AM05 run on Rb2AgCoCl6 (space group Fm-3m, #225), Au replacing Co (AuCo), 1 in 4 (remark: doubtful: the moment doesn't fit the electron count, so bands are partly filled on this k-mesh) finished: theoretical electronic gap between occupied and empty levels = 0.000 eV
DFT (r2SCAN) run on Ti3SiO8 (space group Cm), neutral Ti interstitial, 36-atom cell, from the pure elements finished: ΔE_f = -0.5 eV
SG4 run on ScRhCuAl (space group F-43m) (remark: doubtful: it includes the strain energy of another functional's geometry) finished: enthalpy of formation = -0.7 eV per atom
r2SCAN+D3(BJ)-ATM run on Y5GaGe3 (space group Cm) finished: theoretical energy band gap = 0.0 eV
HISS run on In4P2AsSb (space group P3m1, #156), (11-20) surface, 6.4 Å film finished: electron affinity (EA) = 4.1 eV
hybrid DFT (HSE06) run on Cd3Zn3S2Te3Se (space group Pm) finished: theoretical energy band gap = 1.4 eV
DFT (r2SCAN) run on NbRh2Zn (space group I4/mmm, #139), (1 0 0) surface, 4.0 Å film finished: workfunction = 4.7 eV
DFT (PBEsol) run on RuRhCoAl3 (space group P3m1, #156), (11-20) surface, 6.2 Å film finished: surface energy γ = 2.5 J m-2
DFT (r2SCAN) run on Ca2RuZn3 (space group R-3m), Eu substituting for Ca, 1 in 8 finished: DOS within ~0.4 eV of E_F = 0.612 states/eV per atom, DOS spin polarization near E_F = 22.19 %, cell spin magnetic moment = 7.238 μB, largest single-site spin moment (m_max) = 6.864 μB
hybrid DFT (HSE06) run on CsPbBr3 (space group Cmcm, #63), (1 0 0) surface, 8.9 Å film finished: nearest-neighbor distance averaged over all atoms = 2.995 Å, slab thickness between the outermost nuclei = 7.461 Å, shortest interatomic contact = 2.773 Å
DFT (PBEsol) run on Rb4Au2O (space group C2/m, #12) finished: min. optical phonon freq. at Γ (imag. as negative) = 40.71 cm⁻¹
DFT-LDA run on Ti2NbSi2 (space group P4/mbm, #127), Zr replacing Ti (ZrTi), 1 in 12 (remark: doubtful: it includes the strain energy of another functional's geometry) finished: ΔE_sub = 0.0 eV
hybrid DFT (HSE06) run on AlP3 (space group R-3m), (11-20) surface, 10.6 Å film (remark: doubtful: it includes the strain energy of another functional's geometry) finished: surface energy γ = 0.7 J m-2
hybrid DFT (HSE06) run on LaCoBC (space group P4/nmm, #129), (0 0 1) surface, 7.7 Å film (remark: doubtful) finished: workfunction = 2.1 eV
DFT (r2SCAN) run on MgYSn2 (space group I4/mmm), (100) surface, 4.5 Å film finished: surface energy γ = 0.7 J m-2
DFT-LDA run on Ga5N4As (space group R3m), P substituting for N (site 2 of 4), 1 in 16 (remark: doubtful: it includes the strain energy of another functional's geometry) finished: ΔE_sub = 1.8 eV
DFT (PBEsol) run on Sr2FeTaO6 (space group P21/c, #14), (0 1 0) surface, 8.4 Å film (remark: not the ground state) finished: surface energy γ = 1.2 J m-2
DFT (r2SCAN) run on Zr6AuGa (space group Pm-3, #200), Si replacing Ga (SiGa), 1 in 4 finished: ΔE_sub = -0.3 eV
DD-PBE0 run on macedonite (PbTiO3), Se replacing Pb (SePb), 1 in 6 (remark: doubtful) finished: theoretical widest band gap in the vicinity of the Fermi level = 1.701 eV
MS0 run on ZrTa2Ir2Ga2 (space group R-3m), neutral Ir vacancy, 28-atom cell finished: DOS within ~0.4 eV of E_F = 0.536 states/eV per atom
DFT (PBEsol) run on Ra4Mg4Sb3PH4 (space group P3m1) finished: mean atomic volume = 25 Å3/atom
DFT (r2SCAN) run on NbMo17C9 (space group Cm) finished: DOS within ~0.4 eV of E_F = 0.601 states/eV per atom
v2-sregTM run on TiTaO4 (space group P2/c), (001) surface, 7.5 Å film finished: theoretical energy band gap = 0.0 eV
WC run on CdGa2O4 (space group P-42m, #111), neutral Cd-site vacancy (VCd), 28-atom cell, from the pure elements (remark: doubtful: it includes the strain energy of another functional's geometry) finished: ΔE_f = 5.2 eV